Calculated properties

Crystal	Case	Functional	Remark	Result
clean (110) surface of molybdenum	surface Mo atom (bonded to H and 10 Mo, and to Si of the adsorbate; level with the adsorbate-free surface's top heavy atom; one of 3 alike) beside reacted SiH3(NMe2) (split into C2H6NSi (on Mo) and 3 × H (on Mo)), surface concentration Γ = 0.89 nm⁻²	RPBE ΔSCF on r2SCAN+rVV10 geometries	its lab check passed, but had no case like this; other products may be lower	Mo 3d5/2 core-level binding energy relative to E_F (calibrated against one experimental peak) 227.65 eV; Mo 3d5/2 binding energy shift relative to the substrate peak -0.25 eV
clean m-HfO2(-111)	Mo atom (bonded to O and 4 Cl, and to O of the surface) of intact adsorbed MoOCl4, surface concentration Γ = 0.76 nm⁻²	PBEsol ΔSCF on r2SCAN+rVV10 geometries	its lab check passed, but had no case like this; its calibration, in a metal, may not carry over; less sure, as electrons probably drifted into a level that the hole pulls down; functionals disagree widely; less sure for a transition metal in a compound	binding energy E_b of the molybdenum 3d5/2 level with respect to the vacuum level of the surface without adsorbates (calibrated to one measured line) 237.34 eV